{"formula": "ordered Hf0.25Zr0.75Se2", "sg": "P-3m1", "xc": "HSE06+D3(BJ)-ATM", "remark": "doubtful: the step to a band edge, which was taken from another method's bands, may not hold here", "calculated lowest direct band-gap energy E_dir [eV]": 0.859}
{"formula": "diamond (C)", "experimental value": "smallest direct gap 7.3 eV (diamond, 298 K)", "xc": "DFT (PBEsol)", "calculated lowest direct band-gap energy E_dir [eV]": 5.548}